aqueous oxidation of the Si-Si bond of Si(OH)3-SiH2BH3⁻ (a cluster model of boron-doped silicon) by peracetic acid, etchant conc. 1 M, 3 added explicit waters, alternate to the lowest path located, single-step oxidation mechanism; LC-ωPBE-D3(BJ)/SMD//B3LYP-D4 (remark: this method missed its lab check); largest free energy barrier at 25 °C measured from the reactants or any preceding minimum 108.1 kJ/mol
the aqueous cleavage of the Si-N bond of Si(NH2)2(OH)-N(SiH3)2 (a cluster model of silicon nitride) by H2PO4⁻, 3 further explicit waters, etchant at 1 mol/L, associative path; PBE0-D3(BJ)/SMD//B3LYP-D4 (remark: this method missed its lab check; ωB97M-V's Si-N barriers are far below those from measured etch rates); largest free energy barrier at 25 °C measured from the reactants or any preceding minimum 37.0 kJ/mol; per-bond log10 TST rate (rate in s⁻¹) for 1 M etchant at T = 25 °C 6.3